Simulation summary

crystal & symmetry & system & functional & remark & electron effective mass [m_e] \\
\hline
triclinic KAuSe$_{2}$O$_{8}$ & No. 2 & - & DFT (PBEsol) & doubtful & 4.35 \\
C3I3N3 & R-3c & at 3 GPa & SOGGA & - & 0.89 \\
Ca3SeO6 & R-3 & - & SCAN+rVV10 & doubtful & 0.69 \\
rhombohedral CdZn$_{3}$S$_{3}$Te & No. 160 & - & DFT (PBEsol) & - & 0.13 \\
C4Cl6 & C2/m & at 6 GPa & HSE06+D3 & doubtful: two programs disagree under rVV10 & 0.97 \\
monoclinic Pb$_{2}$Cd$_{2}$BeSe$_{5}$ & No. 8 & - & DFT (PBEsol) & - & 0.77 \\
davemaoite (monocalcium silicate) & No. 221 & at 9 GPa & AM05 & - & 0.41 \\
orthorhombic InB$_{3}$N$_{4}$ & No. 38 & +1.5% biaxial strain in the (010) plane, other dimensions held & DFT (r2SCAN) & doubtful: two programs disagree under PBEsol & 0.36 \\
tetragonal Mn$_{4}$Si$_{7}$ & No. 116 & - & DFT (r2SCAN) & doubtful & 1.73 \\
tetragonal Ag$_{2}$MgSnS$_{4}$ & No. 121 & - & MS-PBEl & - & 0.19 \\
orthorhombic GeSi$_{2}$O$_{6}$ & No. 21 & - & mBJ & - & 0.66 \\
CaAg2S2 & P-3m1 & at 5 GPa & DFT (r2SCAN) & - & 0.21 \\
monoclinic MgBi$_{2}$O$_{4}$ & No. 12 & at 6 GPa & DFT (LDA) & - & 0.78 \\
GaBN2 & P-4m2 & - & DFT (PBEsol) & - & 0.46 \\
monoclinic YLuSi$_{2}$O$_{7}$ & No. 5 & on the lattice of YLuGe2O7 & mBJ & - & 2.30 \\
orthorhombic carbon dioxide & No. 64 & at 2 GPa & rVV10 & - & 0.74 \\
orthorhombic Cu$_{2}$MnHfS$_{4}$ & No. 42 & - & mBEEF & - & 1.14 \\
tetragonal Pb$_{2}$Mg$_{2}$SSe$_{3}$ & No. 99 & -1.5% biaxial strain in the (110) plane & DFT (PBEsol) & - & 0.21 \\
SrCaMgH6 & P3m1 & - & LAK & - & 0.49 \\
monoclinic C$_{6}$N$_{6}$S$_{3}$ & No. 4 & - & DFT (LDA) & - & 1.28 \\
Li2CdSiSe4 & I-42m & - & TASK & - & 0.25 \\
rhombohedral Li$_{2}$CaPbCl$_{6}$ & No. 146 & -3% uniaxial strain along [0001] & r²SCAN-L & - & 1.16 \\
monoclinic BiAsTe$_{3}$ & No. 11 & - & DFT (r2SCAN) & - & 0.13 \\
trigonal Ac$_{2}$SeTeBr$_{2}$ & No. 164 & - & r²SCAN+rVV10 & - & 0.33 \\